compound & case & method & remark & result \\
\hline
interstitial Si near the interface of SiO2 on Si3N4 & 2.3 Å into the amorphous Si3N4 from interface 1, bonded to 2 N at charge +2, bonded to 1 N + 3 Si at charge -2 & DFT-HSE06 & one site in one model; includes a wider rearrangement of the stack; this method missed its lab check & trap energy ET − EV for the 0/-1 transition, with respect to the a-Si3N4 valence band 3.03 eV; conduction band minimum of amorphous Si3N4 minus the (0/-1) charge transition level 1.41 eV; trap energy ET − EV for the 0/-1 transition, with respect to the a-SiO2 valence band 5.45 eV; conduction band minimum of amorphous SiO2 minus the (0/-1) charge transition level 2.02 eV \\
an N vacancy near the interface of amorphous Al2O3 on amorphous Si3N4 & 3.1 Å into the amorphous Si3N4 from interface 2, at a site bonded to 3 Si & TASK & one site in one model; a metastable level in HSE06; the glass itself may hold the carrier; the carrier is trapped on other atoms nearby; the same calculation in HSE06 missed its lab check & trap energy ET − EV for the +3/+2 transition, with respect to the a-Si3N4 valence band 0.04 eV \\